Computed values

[r²SCAN+rVV10] silanol-terminated SiO₂(101) in the α-cristobalite structure, αOH = 4.9 OH/nm² (single silanols only), reaction O-MoCl4* + MeOH → O-MoCl3(OMe)* + HCl (co-reactant's ligand exchange; following O-H* + MoCl5 → O-MoCl4* + HCl; the grafted Mo is bonded to one O of the surface), 1.63 nm² supercell (remark: this method missed its lab check on barriers; the path ends above the lowest product, and the step's own rise may be far lower; the saddle may be that of another motion): overall barrier (largest rise from any state to a later one, desorption included) = 1.31 eV
[ωB97M-V//r²SCAN+rVV10] hydroxyl-terminated α-Al₂O₃(0001), 15.3 bridging OH per nm², reaction OH* + aniline → NHPh* + H2O (surface group's replacement), 1.37 nm² supercell (remark: not checked against measurements; a higher saddle may lie on the way; a lower path may exist; the path ends above the lowest product, and the step's own rise may be far lower; the product isn't quite the equation's): overall barrier (largest rise from any state to a later one, desorption included) = 3.40 eV
[RPBE on rescaled rev-vdW-DF2 geometries] nitrogen diffusion from below toward the Ru(101̄0) surface, 4.3 N/nm² adlayer (3/cell), weakest-bound atom, 2.15–4.3 Å deep → subsurface ≤ 2.15 Å deep, most stable site of each range, rest on the surface (remark: not checked against measurements): overall barrier (without zero-point energy) = 1.21 eV
[HSE06-D3(BJ)//r²SCAN+rVV10] H-terminated Ge(110) (one H per surface Ge atom), etch step (*Ge)(*GeH)2Ge• + XeF2(g) → (*Ge)(*GeH)2GeF + XeF(g) (the dangling bond taking F from XeF2), cell area 1.36 nm² (remark: this method missed its lab check on barriers; no saddle was found; other bonds change too; semilocal DFT tends to lower or remove radicals' barriers; the barrier from the intact adsorbed state is unknown): overall barrier (largest rise from any state to a later one, desorption included) = 2.30 eV
[ωB97M-V//r²SCAN+rVV10] fluorinated (1̄11)-oriented slab of monoclinic HfO₂ with 18.3 × 10¹⁴ fluorine atoms per cm², ligand transfer F* + SiHCl(CH3)2 → H* + SiFCl(CH3)2, which hands H to a top Hf atom (originally bonded to 5 F and 3 O), 1.31 nm² supercell (remark: r2SCAN+rVV10 missed its lab check on barriers; the product has a lower form; the starting site has a lower form; the surface is metastable, as it has a lower form): overall barrier (largest rise from any state to a later one, desorption included) = 1.38 eV